Calculations on orthorhombic MgAlCrS₄ in Imma with HSE06 hybrid DFT yield a formation energy of -1.29 eV per atom.